DFT results

With HSE06 on r²SCAN geometries, we obtain for a Zn atom (bonded to 4 O; 3.61 Å from the defect) at an O vacancy (charge +2; the missing O was bonded to 1 In and 2 Ga; nearest metals Ga at 1.6 Å, Ga at 2.1 Å, In at 2.3 Å, In at 3.3 Å and Zn at 3.6 Å) in melt-quenched amorphous InGaZnO4 (quench rate 270 K/ps) (remark: such values missed their lab check; a learned potential made the glass; includes a lasting rearrangement of the glass) a ⁶⁷Zn quadrupole coupling C_Q (eQV_zz/h) of 20.7 MHz.